DFT results

Within PBE, Ba2 Nb1 O6 Zr1 in P4/mmm is found to have a mass per unit volume of 6.325 g/cc, a ⟨d_NN⟩ of 2.244 Å, a cell length a of 4.173 Å, a cell length c of 8.364 Å and a mean distance d_avg of the 6 nearest atoms from the Nb site of 2.072 Å.

Within PBEsol, ordered chalcopyrite ZnSnP2 (remark: without LO-TO splitting) is found to have a highest phonon wavenumber at q = 0 (without LO–TO splitting) of 350 cm-1.

Al1 Ga2 In2 P5 in R3m (pressurized to 1.5 GPa) was studied in SCAN, where its hole effective mass m_h* harmonically averaged over directions equals 0.255 m_e.

Ga4 Ge1 Te7 in P-3m1 was studied in LDA, where its volume equals 25.5 Å³ per atom.